DFT results

We ran r2SCAN+SOC on VWSi4 in P4/nmm, #129 and found that its volume is 13.0 Å^3/atom.

When CdHf in P4/nmm, #129 is calculated with AM05, the volume is 20.7 Å^3/atom.

When ZnHg4S4Se in R3m, #160 is calculated with mBEEF, the volume is 25.6 Å^3/atom.

We ran PET-OMAD-S (machine-learned potential) on Al4Ag in R-3m, #166 (uniaxially strained by +1% along [11-20]) and found that its volume is 16.2 Å^3/atom.

When GeTiO4 in Cc, #9 is calculated with r2SCAN+D3(BJ), the volume is 18.7 Å^3/atom.

We ran SevenNet-l3i5 (machine-learned potential) on PtRb2Te2 in Immm, #71 and found that its volume is 36.3 Å^3/atom.

When Sn2Au2La in I4/mmm, #139 is calculated with WC, the volume is 24.1 Å^3/atom.

We ran PBEsol on AlGa2BAs4 in R3m, #160 and found that its volume is 20.4 Å^3/atom.

When Tl2Au2Se3S in Amm2 is calculated with HSE06, the volume is 27.8 Å^3/atom.

When InZnAu in F-43m, #216 is calculated with HSE06, the volume is 21.2 Å^3/atom.

When Sc2CH2 in P-3m1 is calculated with WC, the volume is 10.5 Å^3/atom.

We ran r2SCAN on In4AsP3 in Cm, #8 and found that its volume is 26.4 Å^3/atom.